When Y3Mg3Ir2Zn (No. 189) is calculated with r2SCAN, the Re(ε) at 633 nm is -7.6 and the dielectric loss factor ε″ at 633 nm wavelength is 20.
When Hf3MoMn8 (No. 1) is calculated with r2SCAN, the mean Bader charge on hafnium atoms is 1.27 e, the mean Bader charge on molybdenum atoms is -0.28 e and the mean Bader charge on manganese atoms is -0.44 e.
We ran r2SCAN on TiV4Ga (No. 65) and found that its principal component of the electric field gradient at the titanium site is -5.81 ×10²¹ V/m², its EFG asymmetry parameter η at the Ti site is 0.06, its Ti quadrupolar coupling constant C_Q (absolute value) is 34.7 MHz, its highest NQR transition frequency for Ti is 7.43 MHz, its principal component of the electric field gradient at the gallium site is -1.42 ×10²¹ V/m² and its EFG asymmetry parameter η at the Ga site is 0.03.
When Cs2Ca(CO3)2 (No. 166) is calculated with HSE06, the calculated bandgap is 6.24 eV.
When LaAsS (No. 62) is calculated with r2SCAN, the reflectivity for light of wavelength 450 nm is 42 %, the reflectivity for light of wavelength 550 nm is 37 %, the reflectivity for light of wavelength 633 nm is 36 % and the reflectivity for light of wavelength 650 nm is 36 %.
We ran r2SCAN on YMg6Ti (No. 123) and found that its partial DOS of Y 4d states at E_F per eV and Y atom is 0.56 and its partial DOS of Ti 3d states at E_F per eV and Ti atom is 0.50.
We ran r2SCAN on MgGaAlS4 (Imma) and found that its linear pressure coefficient of E_g is 39.3 meV/GPa, its calculated volumetric deformation potential of the energy gap is -3.45 eV, its calculated logarithmic volume derivative of the minimum direct bandgap is -3.41 eV and its bulk modulus is 87.8 GPa.
We ran r2SCAN on CaMg11Ag (C2/m) and found that its ω_p is 5.14 eV, its v_F,rms is 7.21 ×10⁵ m/s, its interconnect figure of merit ρλ is 14.4 ×10⁻¹⁶ Ω m², its lowest plasma frequency ω_p is 5.02 eV, its ω_p,max is 5.38 eV and its resistivity–mean free path product along the best axis is 13.8 ×10⁻¹⁶ Ω m².
We ran r²SCAN+SOC on RbBiHgF6 (P312) and found that its spin-orbit-induced spin splitting in the valence band is 23 meV and its spin-splitting energy ΔE (CB) is 180 meV.
When Hf4GaSi (No. 124) is calculated with r2SCAN, the heat of formation is -0.63 eV atom⁻¹.
We ran r2SCAN on NaTl2AgF6 (R3) and found that its occupation n_2p per F atom is 5.6 and its F 2p-band center vs. VBM (occupied states) is -3.29 eV.
We ran r2SCAN on LuPtIn (No. 189) and found that its density of states at the Fermi level with spin-orbit coupling is 0.62 per eV per atom.
We ran r²SCAN+rVV10 on Co2HfTe3 (No. 11) and found that its density of states at the Fermi level with spin-orbit coupling is 0.35 per eV per atom.
We ran r2SCAN on Mn3NiPd12 (No. 123) and found that its product of resistivity and electron mean free path along the least favourable axis is 11.3 ×10⁻¹⁶ Ω m² and its degree of spin polarization of the current is 50 %.
When 99Ru Mössbauer spectroscopy of V2MoRu (No. 225) is calculated with r2SCAN, the isomer shift (IS) at the Ru site relative to Ru metal is 0.17 mm/s and the Ru quadrupole coupling constant is 0.00 mm/s.
We ran r2SCAN on MgRhSi (No. 62) and found that its principal component of the electric field gradient at the magnesium site is -1.00 ×10²¹ V/m², its EFG asymmetry parameter η at the Mg site is 0.01, its Mg quadrupolar coupling constant C_Q (absolute value) is 4.84 MHz, its highest NQR transition frequency for Mg is 1.45 MHz, its principal component of the electric field gradient at the rhodium site is 2.99 ×10²¹ V/m² and its EFG asymmetry parameter η at the Rh site is 0.91.
When Y6SnSb2Te3 (No. 12) is calculated with r²SCAN+rVV10, the elastic constant C44 is 67.3 GPa, the elastic constant C55 is 32.2 GPa, the elastic constant C66 is 28.3 GPa, the elastic constant C15 is 18.3 GPa, the elastic constant C25 is -9.2 GPa and the elastic constant C35 is -7.3 GPa.
When CaHfCu4Al2 (No. 187) is calculated with r2SCAN, the occupation n_5d per Hf atom is 3.4, the band center ε_5d − E_F of occupied Hf states is -2.62 eV, the occupation n_3d per Cu atom is 9.7, the band center ε_3d − E_F of occupied Cu states is -3.46 eV, the occupation n_3p per Al atom is 2.8 and the band center ε_3p − E_F of occupied Al states is -2.87 eV.
We ran r²SCAN+rVV10 shifted to the HSE06 gap on FrAgCu2Cl4 (I222) and found that its index of refraction along a at a wavelength of 589 nm is 1.82, its refractive index at 589 nm for light polarized along b is 1.80 and its n_c(589 nm) is 1.83.
We ran r2SCAN on YSc2RhIn3Ge2 (No. 38) and found that its imaginary part of the dielectric constant due to interband transitions at 0.5 eV is 15, its imaginary part of the dielectric constant due to interband transitions at 0.75 eV is 8.3, its imaginary part of the dielectric constant due to interband transitions at 1 eV is 16, its imaginary part of the dielectric constant due to interband transitions at 1.25 eV is 20, its imaginary part of the dielectric constant due to interband transitions at 1.5 eV is 23 and its imaginary part of the dielectric constant due to interband transitions at 2 eV is 20.
We ran r2SCAN on GaSnO(BO3) (No. 62) and found that its average Bader volume of Ga is 6.9 Å³, its average Bader volume of Sn is 23.0 Å³, its average Bader volume of B is 1.6 Å³ and its average Bader volume of O is 13.3 Å³.
We ran r2SCAN on Cr2CoIr (No. 139) and found that its Re(ε) at 633 nm is 5.2 and its dielectric loss factor ε″ at 633 nm wavelength is 31.
When MnAg2Zn4 (No. 65) is calculated with r2SCAN, the absorption cross section per unit volume of a small sphere in water from 400 to 700 nm is 13 μm²/μm³ and the absorption cross section per unit volume of a small sphere in water from 700 to 1350 nm is 3.9 μm²/μm³.
We ran HSE06 on NaMgNpBr6 (No. 163) and found that its calculated minimum direct energy gap is 3.78 eV.